Calculated properties

Task: estimate the GW (G0W0 from PBE) result for Al2GaPAs2 in I-4m2, no. 119 (+1% biaxial strain parallel to (001)).
Answer: theoretical band gap 1.9 eV

Task: estimate the PET-OMAD-S (machine-learned potential) result for B3PAsSb in P3m1, no. 156.
Answer: bulk elastic modulus 130 GPa